Calculated properties

Q: What does WC give for hcp Cu [P63/mmc] (-1.2% biaxial strain in the (11-20) plane)?
A: The theoretical E_g is 0.00 eV.
In experiments on unstrained Cu (Fm-3m), the band gap is 0 eV (a metal, no gap).

Q: What does WC give for AlBNAs [P3m1, no. 156] (at p = 5 GPa)?
A: The theoretical E_g is 0.43 eV.

Task: estimate the HSE06@PBE result for rubidium hexachlorozirconate [Fm-3m, no. 225] (lattice fixed to that of Cs2ZrCl6).
Answer: theoretical E_g 5.39 eV

Q: What does DFT (PBE) give for TaMoO4 [P21/c] (+1.12% shear strain between [001] and [010])?
A: The theoretical E_g is 0.00 eV.

Q: What does revTPSS give for A15 Cr3Pt (input geometry: Pm-3n)?
A: The theoretical E_g is 0.00 eV.

Task: estimate the PBE+D3(BJ) result for CdIn2GeO6 [P-6m2, no. 187] (at p = 10 GPa).
Answer: theoretical E_g 0.00 eV

Q: What does HSE06@PBE give for SnGe2O6 [C222]?
A: The theoretical E_g is 4.14 eV.

Q: What does DFT (PBE) give for SnGeSi [Pmm2, no. 25]?
A: The theoretical E_g is 0.00 eV.